Within HSE06-D3(BJ) on r2SCAN+rVV10 geometries, AbC/CbA-stacked PtSSe over PtSe2 (S, Pt and Se planes from the bottom up) (sites lettered from the bottom, anions in capitals, strained to a common lattice) (remark: not checked against measurements; sensitive to the layer spacing, which this method didn't relax) is found to have a total energy relative to the AbC AcB stacking of 196.84 meV per unit cell.
Within r2SCAN+rVV10, an antiparallel bilayer of CdI2-type ZnBr2 on PtSe2 with its upper layer shifted 5/12 of the cell's long diagonal from AbC CbA stacking (sites lettered from the bottom, anions in capitals, strained to a common lattice, AbC AcB is at 1/3) (remark: not checked against measurements) is found to have a total energy relative to the AbC AcB stacking of 6.76 meV per unit cell, an interlayer spacing d (between the facing atomic planes) of 3.308 angstrom and a dipole potential step (upper vacuum relative to lower vacuum) of 188.8 mV.